First-principles data

When rhombohedral TiAlN$_{2}$ (R-3m) is calculated with PBE, the net spin moment is 0.00 Bohr magnetons per atom. When Na2AuBi (Cmcm) is calculated with r2SCAN, the net spin moment is 0.00 Bohr magnetons per atom. We ran HSE06 on cubic AlTlO$_{2}$ (Fd-3m) and found that its net spin moment is 0.00 Bohr magnetons per atom. We ran PBEsol on NaRe2O6 (P4/mmm) and found that its net spin moment is 0.00 Bohr magnetons per atom. When perovskite WLaN$_{3}$ is calculated with r²SCAN+D4, the net spin moment is 0.00 Bohr magnetons per atom. We ran r²SCAN+rVV10 on tetragonal MnSrAsF (P4/nmm) and found that its net spin moment is 0.00 Bohr magnetons per atom. We ran optB86b-vdW on tetragonal InAgZr$_{2}$ (I4/mmm) and found that its net spin moment is 0.00 Bohr magnetons per atom. We ran r²SCANh on Li2CdTiO4 (I-42m) and found that its net spin moment is 0.00 Bohr magnetons per atom. We ran r²SCAN+rVV10 on monoclinic Cd$_{3}$Tl$_{2}$Se$_{4}$ (C2/c) and found that its net spin moment is 0.00 Bohr magnetons per atom. We ran r2SCAN on quartz-type BPO$_{4}$ (P3$_{1}$21) and found that its net spin moment is 0.00 Bohr magnetons per atom. When rhombohedral AlLi$_{3}$F$_{6}$ (R-3) is calculated with r2SCAN, the net spin moment is 0.00 Bohr magnetons per atom. When trigonal Cu$_{2}$GdLiSb$_{2}$ (P-3m1) is calculated with r2SCAN (remark: the magnetic order is undecided), the net spin moment is 1.17 Bohr magnetons per atom. We ran r²SCAN+rVV10 on tetragonal GaCuSi$_{2}$P$_{4}$ (I-4) and found that its net spin moment is 0.00 Bohr magnetons per atom. When cubic NbCo$_{8}$S$_{8}$ (Fm-3m) is calculated with PBEsol, the net spin moment is 0.00 Bohr magnetons per atom. We ran PBE on xenotime-type DyAsO$_{4}$ (remark: 4f moments left out) and found that its net spin moment is 0.00 Bohr magnetons per atom. We ran HSE06+D3 on monoclinic NaOH·H$_{2}$O (P2$_{1}$) and found that its net spin moment is 0.00 Bohr magnetons per atom. When VO$_{2}$(B) (C2/m) is calculated with PBE, the net spin moment is 0.33 Bohr magnetons per atom. Experimentally, Fe3O4 (inverse spinel, Fd-3m) has a saturation moment per atom of 0.583 μB. We ran r2SCAN on orthorhombic Fe$_{3}$O$_{4}$ (Pmma) and found that its net spin moment is 0.58 Bohr magnetons per atom. We ran r²SCAN+rVV10 on trigonal Pm$_{2}$S (P-3m1) (remark: 4f moments left out) and found that its net spin moment is 0.00 Bohr magnetons per atom. When LiNbO3-type TiMgO$_{3}$ (R3c) is calculated with r2SCAN, the net spin moment is 0.00 Bohr magnetons per atom. When NaTaWO6 (Imma) is calculated with r2SCAN, the net spin moment is 0.00 Bohr magnetons per atom. When monoclinic SiH$_{2}$S (C2/m) is calculated with r²SCAN+D4, the net spin moment is 0.00 Bohr magnetons per atom. We ran r²SCAN+D4 on P4S5 (P21) and found that its net spin moment is 0.00 Bohr magnetons per atom. When monoclinic MnSO$_{4}$·H$_{2}$O (C2) is calculated with r²SCAN+U, the net spin moment is 0.00 Bohr magnetons per atom. We ran r2SCAN on FeCo2Ir2 (R-3m) and found that its net spin moment is 0.18 Bohr magnetons per atom. When Rb2BaNi2O5 (Cmcm) is calculated with r²SCAN+U, the net spin moment is 0.00 Bohr magnetons per atom. When hexagonal Ga$_{2}$Pt$_{3}$Zr$_{2}$ (P6$_{3}$/mmc) is calculated with PBE, the net spin moment is 0.00 Bohr magnetons per atom. When tetragonal FeMnTa$_{4}$B$_{4}$ (P4/mnc) is calculated with r2SCAN, the net spin moment is 0.00 Bohr magnetons per atom. When rhombohedral Cu$_{3}$MnMg$_{2}$ (R-3m) is calculated with r2SCAN, the net spin moment is 0.00 Bohr magnetons per atom. When tetragonal SrClF (I4$_{1}$md) is calculated with r2SCAN, the net spin moment is 0.00 Bohr magnetons per atom. We ran r²SCAN+U on ZnMn3O4 (P63mc) and found that its net spin moment is 0.00 Bohr magnetons per atom. When trigonal Ta$_{2}$S$_{4}$I (P3m1) is calculated with r²SCAN+rVV10, the net spin moment is 0.00 Bohr magnetons per atom.